Calculated properties

formula & space group & case & method & remark & result \\
\hline
cubic BaCuInH$_{6}$(110) slab & F$\bar{4}$3m & 8.1 Å film & PBEsol & - & mean density of states in a window of roughly ±0.2 eV centred on E$_{F}$ 0.189 states/eV per atom \\
orthorhombic Cs$_{2}$ZrPAs & Immm & - & PBE & - & mean density of states in a window of roughly ±0.2 eV centred on E$_{F}$ 1.139 states/eV per atom \\
trigonal Ni$_{9}$Al$_{2}$Ge(0001) slab & P$\bar{3}$m1 & 18.3 Å film & r2SCAN & - & mean density of states in a window of roughly ±0.2 eV centred on E$_{F}$ 0.654 states/eV per atom; spin polarisation of the electronic states near the Fermi level -57.74 %; largest on-site spin moment 0.424 μ_B \\
W & Im-3m & (110) surface, 11.2 Å film & BLYP+SOC & - & mean density of states in a window of roughly ±0.2 eV centred on E$_{F}$ 0.667 states/eV per atom \\
tetragonal RbFe$_{2}$As$_{2}$(101) slab & I4/mmm & 10.7 Å film & PBEsol & - & mean density of states in a window of roughly ±0.2 eV centred on E$_{F}$ 0.817 states/eV per atom; spin polarisation of the electronic states near the Fermi level -48.19 %; largest on-site spin moment 2.216 μ_B \\
BPC2 & - & (110) film, about 11 Å thick ({112} on the underlying tetragonal axes), with Al for the outermost B & PBEsol & - & mean density of states in a window of roughly ±0.2 eV centred on E$_{F}$ 0.131 states/eV per atom \\
trigonal SrAl$_{2}$Si$_{2}$ & P$\bar{3}$m1 & - & PBE+D3 & - & mean density of states in a window of roughly ±0.2 eV centred on E$_{F}$ 0.135 states/eV per atom \\
orthorhombic CoNiSi$_{2}$ & Pmc2$_{1}$ & - & LDA & - & mean density of states in a window of roughly ±0.2 eV centred on E$_{F}$ 0.335 states/eV per atom \\
VRuN & I-4m2 & (100) surface, 8.1 Å film & r2SCAN & - & mean density of states in a window of roughly ±0.2 eV centred on E$_{F}$ 0.665 states/eV per atom \\
PdAl & - & slab cut parallel to the (001) plane, about 7 Å thick, with Hf for the outermost Al & RPBE & - & mean density of states in a window of roughly ±0.2 eV centred on E$_{F}$ 0.474 states/eV per atom \\
tetragonal MgMnN$_{2}$ & I$\bar{4}$2d & - & PBEsol & doubtful & mean density of states in a window of roughly ±0.2 eV centred on E$_{F}$ 0.566 states/eV per atom \\
SnSb & P4/mmm & (100) surface, 15.5 Å film & PBE & - & mean density of states in a window of roughly ±0.2 eV centred on E$_{F}$ 0.534 states/eV per atom \\
monoclinic TaSnS$_{2}$Se$_{2}$ & Pm & - & r2SCAN+SOC & - & mean density of states in a window of roughly ±0.2 eV centred on E$_{F}$ 0.399 states/eV per atom \\
tantalum nitride (TaN) & - & slab cut parallel to the (10$\bar{1}$0) plane, about 8 Å thick, with V for the outermost Ta & PBEsol & - & mean density of states in a window of roughly ±0.2 eV centred on E$_{F}$ 0.607 states/eV per atom; spin polarisation of the electronic states near the Fermi level 55.88 %; largest on-site spin moment 1.320 μ_B \\
PtPdSi2 & Pmc21 & - & vdW-DF-cx & - & mean density of states in a window of roughly ±0.2 eV centred on E$_{F}$ 0.273 states/eV per atom \\
tetragonal ZrMoTe$_{8}$(100) slab & P422 & 19.4 Å film & PBEsol & - & mean density of states in a window of roughly ±0.2 eV centred on E$_{F}$ 0.577 states/eV per atom \\